First-principles data

crystal; space group; case; theory; result
Pd5PtAs; P4/mmm, tetragonal; (001) biaxial strain, ε = +1.5%; MACE-MPA-0 (machine-learned potential); atomic volume 16.3 Å³ per atom
Zr2Co3Ni; R-3m; +0.75% biaxial strain in the (10-10) plane; LDA; D(E) averaged from about 0.2 eV below to about 0.2 eV above EF 1.280 states/eV per atom
ordered MgSn0.5Ge0.5O2; Cm, monoclinic; -; PBEsol+D3(BJ); calculated bandgap 1.69 eV
Zr2CrMnCo2; Cmcm; +3% biaxial strain in the (100) plane; SevenNet-l3i5 (machine-learned potential); atomic volume 14.8 Å³ per atom
Pb2SnZr3O9; Cmmm; -; PBEsol; "energy at which optical absorption first reaches 10 per micrometre 3.060 eV; R at 589 nm 25.88 %; n(589 nm) 3.071; imaginary part of the refractive index at 589 nm 0.046; n(193 nm) 2.194; imaginary part of the refractive index at 193 nm 2.359"
AgLi2AsSeS3; Cm, monoclinic; (100) biaxial strain, ε = +2.4%; HSE06; calculated bandgap 2.45 eV
MnAgS2; R3m, rhombohedral; constrained to the AgMnSe2 lattice; HSE06; magnetization M 1.00 Bohr magnetons per atom
CoZrSi; Pnma, orthorhombic; -; rVV10; D(E) averaged from about 0.4 eV below to about 0.4 eV above EF 0.714 states/eV per atom
AgNi4Pd; F-43m, cubic; constrained to the PdCu4Ag lattice; PBEsol; magnetization M 0.00 Bohr magnetons per atom
Zn3Be3S4Te2; P3m1, trigonal; -; PBEsol; "harmonic mean of the directional hole effective masses 0.357 m₀; GH 39.32 GPa; Hill-averaged Young's modulus 100.0 GPa; elastic stiffness c11 127.8 GPa; elastic stiffness c12 49.99 GPa"
CIF3; Cmc2_1, orthorhombic; (010) biaxial strain, ε = +1.5%; SevenNet-0+D3(BJ) (machine-learned potential); "E(ε) − E(0) 0.400 meV/atom; avg. in-plane stress (+ = tension) 0.191 GPa"
Ni2O3; R-3m, rhombohedral; pressurized to 4.5 GPa; rev-vdW-DF2; D(E) averaged from about 0.2 eV below to about 0.2 eV above EF 0.404 states/eV per atom